At the DFT (PBEsol) level, cobalt incorporated on the titanium sublattice in rutile TiO₂ (1/16 substitution) (remark: doubtful) shows a substitution energy of 7.24 eV. According to r2SCAN meta-GGA, cadmium incorporated on the silver sublattice (3-fold site) in monoclinic Ca₂RuAg₃O₆ (C2/m) (1/9 substitution) (remark: not the ground state) has a substitution energy of -0.84 eV. According to HSE06+D3, a two-dimensional structure of monoclinic ZrSnS₂Se₂ (C2/m) (1-layer-thick film) has a mean distance to the nearest neighbour of 2.605 Å, a height between the outermost atoms of 3.189 Å, a lattice constant a of 3.714 Å and a lattice constant b of 6.558 Å. At the DFT (PBEsol) level, ScPd5Al4 (P4/mmm) shows a density of states within about 0.4 eV of the Fermi level of 0.448 states/eV per atom.